crystal & space group & system & functional & remark & mean absolute local magnetic moment [μB] & highest absolute value of the atom-resolved magnetic moments mi [μB] \\
\hline
Ni3Al & Pm-3m & randomly distributed Ni vacancies, 12.0 per 100 lattice sites, i.e. 16% of the Ni sublattice, ferromagnetic initialization & r²SCAN on PBEsol geometries & any ferromagnetism of this host is weak, and may not be real; a cell changed shape, which a film might not allow; this functional tends to overestimate metals' moments & 0.17 & 0.44 \\
Co2Si & Pnma & randomly distributed Si vacancies, 12.0 per 100 lattice sites, i.e. 36% of the Si sublattice, ferromagnetic initialization & LDA on PBEsol geometries & any ferromagnetism of this host is weak, and may not be real; the lattice partly rebuilt itself on relaxing; a cell changed shape, which a film might not allow; not fully relaxed & 0.64 & 1.65 \\